Computed values

formula; case; functional; net atomic charge of arsenic from intrinsic atomic orbitals [e]; mean intrinsic atomic orbital charge per glycinate ligand [e]; mean partial charge per coordinated hydroxide in the intrinsic atomic orbital basis [e]; intrinsic atomic orbital (IAO) partial charge of the oxo ligand [e]; max q_IAO(H) [e]
aqueous species AsO(C2H4NO2)2(OH)2⁻; "trigonal bipyramidal, singlet, ligand bound by 2 amine N; ligand, in any protonation state: glycinate"; ωB97M-V/SMD//B3LYP-D4 with no outer waters; 2.04; -0.50; -0.49; -1.07; 0.380